Simulation summary

(11-20) hexagonal ZrAgAl surface [P6<sub>3</sub>/mmc], 4.5 Å thick film
functional: HSE06
remark: doubtful: it includes the strain energy of another functional's geometry
specific surface energy: 1.40 J/m²

(001) orthorhombic CaPd<sub>2</sub>Sn surface [Pmmn], 10.6 Å thick film
functional: HSE06
remark: doubtful: it includes the strain energy of another functional's geometry
specific surface energy: 0.58 J/m²

(001) monoclinic Au<sub>2</sub>Cu<sub>3</sub>Al<sub>2</sub> surface [C2/m], 6.3 Å thick film
functional: PET-OMAD-S (machine-learned potential)
specific surface energy: 1.18 J/m²

(100) tetragonal LaOsGe<sub>3</sub> surface [I4mm], 4.4 Å thick film
functional: HSE06
remark: doubtful: it includes the strain energy of another functional's geometry
specific surface energy: 1.30 J/m²

(0001) hexagonal MnFe<sub>3</sub> surface [P6<sub>3</sub>/mmc], 3.9 Å thick film
functional: r2SCAN
specific surface energy: 1.94 J/m²

(11-20) hexagonal Ir<sub>3</sub>Co surface [P-6m2], 4.0 Å thick film
functional: r2SCAN
remark: doubtful
specific surface energy: 2.89 J/m²

(001) triclinic Ca<sub>2</sub>MoN<sub>3</sub> surface [P-1], 11.8 Å thick film
functional: r2SCAN
specific surface energy: 0.96 J/m²

BaCaSi [Pnma], (100) surface, 8.4 Å film
functional: PBEsol
specific surface energy: 0.90 J/m²

PtAg [Pmmn], (010) surface, 4.7 Å film
functional: HSE06
remark: doubtful: it includes the strain energy of another functional's geometry
specific surface energy: 1.19 J/m²

(110) tetragonal Zr<sub>4</sub>MnRh<sub>3</sub> surface [P4/mmm], 9.1 Å thick film
functional: vdW-DF3-opt1
remark: doubtful: it includes the strain energy of another functional's geometry
specific surface energy: 1.90 J/m²

(101) ThCr2Si2-type BaRu<sub>2</sub>As<sub>2</sub> surface, 3.9 Å thick film
functional: MACE-MPA-0 (machine-learned potential)
specific surface energy: 1.07 J/m²

Y3AsS2 [P-3m1], (11-20) surface, 3.9 Å film
functional: HSE12
remark: doubtful: it includes the strain energy of another functional's geometry
specific surface energy: 1.16 J/m²

(110) orthorhombic Fr<sub>2</sub>Ni<sub>3</sub>Te<sub>4</sub> surface [Fmmm], 5.7 Å thick film
functional: PET-MAD-S 1.6 (machine-learned potential)
specific surface energy: 0.48 J/m²

(110) cubic LaYInGa surface [F-43m], 7.9 Å thick film
functional: r²SCAN+SOC
specific surface energy: 0.96 J/m²

SnSi6C [Cm], (010) surface, 3.6 Å film
functional: TM
remark: doubtful: it includes the strain energy of another functional's geometry
specific surface energy: 0.98 J/m²

(110) orthorhombic YZn<sub>2</sub>Ge<sub>2</sub> surface [Cmcm], 7.8 Å thick film
functional: PET-OMat-S (machine-learned potential)
specific surface energy: 0.98 J/m²

(100) tetragonal InGa<sub>4</sub>As<sub>2</sub>Sb<sub>3</sub> surface [I-4m2], 6.4 Å thick film
functional: r²SCAN+rVV10
specific surface energy: 0.70 J/m²

(10-10) trigonal Sc<sub>3</sub>Pd<sub>2</sub>Cu surface [P-3m1], 11.9 Å thick film
functional: HSE12
remark: doubtful: it includes the strain energy of another functional's geometry
specific surface energy: 1.46 J/m²

(100) tetragonal Na<sub>2</sub>AgPO<sub>4</sub> surface [I-42m], 4.8 Å thick film
functional: r2SCAN
specific surface energy: 0.48 J/m²

(10-10) trigonal Y<sub>2</sub>ZrN<sub>3</sub> surface [P-3m1], 11.6 Å thick film
functional: PET-OMat-S (machine-learned potential)
specific surface energy: 1.94 J/m²

(001) monoclinic IrSnSe surface [P2<sub>1</sub>/c], 8.9 Å thick film
functional: r2SCAN
specific surface energy: 1.05 J/m²

(110) tetragonal Mg<sub>2</sub>Sc<sub>2</sub>Cu surface [I4/mmm], 4.6 Å thick film
functional: HSE06
remark: doubtful: it includes the strain energy of another functional's geometry
specific surface energy: 1.09 J/m²

Rh3NiGa2 [P4/mmm], (110) surface, 8.4 Å film
functional: HSE06
remark: doubtful: it includes the strain energy of another functional's geometry
specific surface energy: 1.59 J/m²

(110) tetragonal CaZrIr<sub>2</sub> surface [P4/mmm], 6.8 Å thick film
functional: LDA
remark: doubtful: it includes the strain energy of another functional's geometry
specific surface energy: 2.04 J/m²

(110) tetragonal Ti<sub>3</sub>RuZn<sub>2</sub> surface [P4/mmm], 10.9 Å thick film
functional: LDA
remark: doubtful: it includes the strain energy of another functional's geometry
specific surface energy: 2.36 J/m²

(10-11) rhombohedral Sn<sub>4</sub>SbP<sub>2</sub> surface [R-3m], 10.5 Å thick film
functional: r2SCAN
specific surface energy: 0.44 J/m²

BaCuBiSe3 [P21/m], (010) surface, 6.2 Å film
functional: r²SCAN+SOC
remark: doubtful: it includes the strain energy of another functional's geometry
specific surface energy: 0.51 J/m²

(100) tetragonal Zr<sub>4</sub>NiGa surface [I422], 6.7 Å thick film
functional: r2SCAN
specific surface energy: 1.93 J/m²

(110) cubic CaZnSn surface [F-43m], 9.3 Å thick film
functional: PET-MAD-S 1.6 (machine-learned potential)
specific surface energy: 0.85 J/m²

BaMgAu [P4/nmm], (100) surface, 13.4 Å film
functional: r2SCAN
specific surface energy: 0.67 J/m²

(010) monoclinic YNiZn<sub>3</sub> surface [P2<sub>1</sub>/m], 8.0 Å thick film
functional: vdW-DF
remark: doubtful: it includes the strain energy of another functional's geometry
specific surface energy: 1.40 J/m²

LaCoC2 [Amm2], (110) surface, 11.8 Å film
functional: PBEsol
specific surface energy: 1.46 J/m²